1. Cu(111) with 4.6×10¹⁴ cm⁻² Br adsorbed on the terrace, etch step *CuBr + *Br → CuBr2(g) (the Cu is an adatom, and takes Br from the terrace), 0.88 nm^2 surface supercell: RPBE//r2SCAN+rVV10 (remark: not checked against measurements) ΔE_rxn before desorption of the products -0.39 eV, ΔEr to the lowest-energy adsorbed product found -0.58 eV
2. (3-aminopropyl)triethoxysilane adsorbed on Si(100)-(2×1), with one Cl on each dimer atom, coverage 0.42 per nm², intact: HSE06-D3//r2SCAN+rVV10 (remark: not checked against measurements) adsorbate binding energy Eb (more negative = stronger binding) -0.95 eV
3. wz-AlN:Mg,Sn with 4.17% Mg and 4.17% Sn as percentages of all cation sites, fully relaxed, single Al₄₄Mg₂Sn₂N₄₈ SQS: r2SCAN+rVV10 average Bader charge of Al 2.50 e, average Bader charge of Mg 1.69 e, average Bader charge of Sn 2.04 e, average Bader charge of N -2.45 e
4. adsorbate-free W (110) facet, C atom (bonded to 3 H and O) of intact adsorbed SiMe3(OMe), adsorbed at a surface density of 0.88 × 10¹⁴ per cm²: RPBE ΔSCF on r2SCAN+rVV10 geometries (remark: not checked against measurements) core-level C 1s binding-energy shift (relative to C bonded to 3 H and O in gaseous SiMe3(OMe), after adding the adsorbate-free surface's work function) -1.00 eV
5. adsorbate-free Ru (0001) facet, surface Ru atom (bonded to 9 Ru, and to Cl of the adsorbate; level with the adsorbate-free surface's top heavy atom; one of 7 alike) beside the adsorbed product of the step TiCl4 → TiCl3* + Cl*, adsorbed at a surface density of 0.99 × 10¹⁴ per cm²: PBEsol ΔSCF on r2SCAN+rVV10 geometries (remark: its lab check passed, but had no case like this; the product may have lower forms) ruthenium 3d5/2 electron binding energy below the Fermi level after calibration against a single experimental peak 279.72 eV, Ru 3d5/2 CLS relative to the substrate component -0.27 eV
6. gallium mononitride (GaN), Pt at an interstitial site: DFT (r2SCAN) Bader charge on Pt for defect charge state q = +4 0.80 e, Bader charge on Pt for defect charge state q = +2 0.18 e, Bader charge on Pt for defect charge state q = +1 -0.12 e, Bader charge on Pt for defect charge state q = 0 -0.33 e
7. rutile tin(IV) oxide [P4₂/mnm, #136], Li replacing Sn, q = -3, defect density 1×10²⁰ cm⁻³, without phonon-carrier scattering, orientational average: PBEsol (partly with r2SCAN force constants) + T-matrix and Boltzmann transport (remark: the same calculation in r2SCAN missed its lab check on dopants that give free carriers; the defect's scattering is probably a little low) phonon thermal conductivity degradation (T = 300 K) 35 %, defect contribution to the thermal resistivity at 300 K 14 m K/kW
8. clean (100)-oriented TiN surface, surface Ti atom (bonded to 5 N, and to Cl of the adsorbate; level with the adsorbate-free surface's top heavy atom) beside reacted SiMe3Cl (split into C3H9Si (on N and Ti) and Cl (on Ti)), adsorbed at a surface density of 0.86 × 10¹⁴ per cm²: RPBE ΔSCF on r2SCAN+rVV10 geometries (remark: its lab check passed, but had no case like this; other products may be lower) Ti 2p3/2 CLS relative to the substrate component 0.35 eV
9. beta-trisilicon tetranitride, Si vacancy, charge 0, spin 1, about Cs symmetry, nucleus: N with 3 Si at 1.77 Å, 3.14 Å from the atom with the most spin: r2SCAN on HSE06 geometries (remark: in a test radical the isotropic part was over 25% off the all-electron value) isotropic part of the nitrogen-14 hyperfine tensor 2.02 MHz, ¹⁴N dipolar HFCC A_dip (A∥ = A_iso + 2A_dip) 1.10 MHz
10. InGaZnO4 [P2/m], Al on Ga's site next to Si on Ga's site, Ga and Zn ordered in rows, charge +1, atom: Si with 4 O at 1.63 to 1.67 Å, part of the defect: r2SCAN ΔSCF (remark: such values missed their lab check; the frozen core may make Si's shifts 10 to 20% too large) Si 2p core-level shift with respect to Si_Ga in the +1 charge state -0.03 eV, initial-state contribution to the Si 2p core-level shift relative to substitutional Si on the Ga site in charge state +1 -0.04 eV, Si 2p XPS shift due to final-state effects (referenced to silicon substituting for gallium in the +1 charge state) 0.01 eV
11. the reaction cyclo[C(CH2CH3)CH2CH2CH2CH2]* → cyclo[C(CH2CH3)CH2CH2CH2CH]* + H* on Ir(211): RPBE//rev-vdW-DF2 (remark: not checked against measurements) energy of reaction with all species adsorbed separately -0.97 eV
12. ion-pair production in the gas phase (e + [InI₃]2 → InI₃⁺ + InI₃⁻ + e): ωB97M-V//ωB97X-D3(BJ) (remark: not checked against measurements) thermochemical threshold at 0 K 7.83 eV
13. alpha-Al2O3 [R-3c], interstitial C, charge 0: DFT (r2SCAN) (remark: such values missed their lab check) O 1s binding energy shift relative to defect-free bulk in the initial-state approximation (single atom 1.3 Å from the defect centre) 0.86 eV, O 1s binding energy shift relative to defect-free bulk in the initial-state approximation (single atom 2.4 Å from the defect centre) 0.13 eV, initial-state ΔEB(O 1s), defective minus perfect crystal, for a single atom 2.5 Å from the defect centre (lower signed value of 2 site types there) -0.12 eV, initial-state chemical shift of the oxygen 1s binding energy, referenced to the perfect lattice, for the atom with the higher value of 2 distinct kinds lying 2.5 Å from the centre of the defect 0.31 eV, O 1s binding energy shift relative to defect-free bulk in the initial-state approximation (single atom 2.6 Å from the defect centre) -0.19 eV, initial-state ΔEB(O 1s), defective minus perfect crystal, for a single atom 2.7 Å from the defect centre (lower signed value of 2 site types there) -0.01 eV
14. the reaction SiCl3OC(CH3)(CHC(CH3)(O))* → SiCl2OC(CH3)(CHC(CH3)(O))* + Cl* on Si-terminated NiSi2(111): harmonic transition-state theory on rev-vdW-DF2 (remark: this method missed its lab check on barriers) log₁₀(k_−1/s⁻¹), reverse step, per site with θ = 1 for each reacting adsorbate, T = 300 °C -4.0, log10 γ at 300 °C, γ = reaction probability per gas-surface collision -0.6
15. decomposition step of surface-bound cyclic CH₂CH₂CH₂CH₂CH to cyclic CH₂CH₂CH₂CHCH plus adsorbed H on Mo(110): rev-vdW-DF2 breaking C-H bond distance at the TS 1.53 Å, ν‡ (magnitude of the imaginary frequency, fixed slab) 940 1/cm, net atomic Bader charges summed over the adsorbate in the transition state -0.64 e, ZPE difference between transition state and initial state -0.14 eV
16. the gas-phase reaction Te(NMe2)2 → TeH(NMe2) + MeN=CH2: transition-state theory on PBE0-D3(BJ) (remark: not checked against measurements) base-10 logarithm of the high-pressure limiting rate constant (in s⁻¹) at 200 °C -6.2, base-10 logarithm of the high-pressure limiting rate constant (in s⁻¹) at 300 °C -2.7, base-10 logarithm of the high-pressure limiting rate constant (in s⁻¹) at 400 °C -0.1